Computed values

crystal	case	functional	remark	result
conversion of HF and Si(OH)(OSiH3)2(NHSiH3) to SiH3(NH2) and SiF(OH)(OSiH3)2 in an aqueous medium	non-ionized species at 1 mol·L⁻¹ in pure water, solvent not modeled explicitly	ωB97M-V/C-PCM//B3LYP-D4	checked against only a few measurements	Gibbs energy of reaction at 25 °C -69.2 kJ/mol
clean (001) face of TiSi2 in the C54 structure	O atom (bonded to C, and to Ti of the surface) of intact adsorbed acetylacetone (enol), surface coverage 0.64 nm⁻²	r2SCAN+rVV10	the thin slab distorts; the surface is metastable, as it has a lower form	bond length O-C 1.32 Å; bond length O-Ti (to the surface) 1.87 Å; height above the adsorbate-free surface's top heavy atom 2.0 Å
H_i defect in amorphous Ga-Zn oxide, cation ratio Ga:Zn = 1:5	averaged across samples	HSE06 + transition-state theory with r2SCAN prefactors	a learned potential made the glass; the activation energy is too high, to judge by measurements	activation energy of the defect's diffusivity (charge +1, 100 to 400 °C) 1.25 eV
amorphous In-Zn mixed oxide with a molar In-to-Zn ratio of 1:1	Zn atom (neighbours O at 1.87, 1.96, 2.05 and 2.17 Å; nearest metal Zn at 2.96 Å), quenched structure 4, no defects	DFT-r2SCAN	not checked against measurements; a learned potential made the glass	initial-state Zn 1s binding-energy shift (relative to its element's mean in the defect-free film) -0.11 eV